Within HSE06, TaSi (No. 62) (-1% uniaxial strain along [001]) is found to have an atomic volume of 15.1 A^3/atom. AlLuY2O (No. 123) was studied in PBEsol, where its atomic volume equals 19.9 A^3/atom.